Calculated properties

The reaction O-SnCl3* + H2O → O-SnCl2(OH)* + HCl (co-reactant's ligand exchange; following O-H* + SnCl4 → O-SnCl3* + HCl; the grafted Sn is bonded to one O of the surface) on OH-terminated α-cristobalite SiO2(101) with 4.9 OH nm⁻² as single silanols (A_cell = 1.63 nm²) was studied in HSE06-D3(BJ)//r2SCAN+rVV10 with a CCSD(T) cluster correction (remark: not checked against measurements), where its adsorption energy before reaction (negative if bound) equals -1.00 eV, its reaction energy (from the separated reactants to the separated products) equals 0.31 eV, its reaction energy (from the separated reactants to the adsorbed products, before desorption) equals -0.10 eV and its desorption energy of the gaseous product equals 0.41 eV.
A vanadium substitutional on B in c-BP was studied in r²SCAN, where its unpaired electrons (charge +1) equals 1, its unpaired electrons (charge 0) equals 2, its local moment on the V atom (charge +1, in its PAW sphere) equals 0.99 μB and its local moment on the V atom (charge 0, in its PAW sphere) equals 1.67 μB.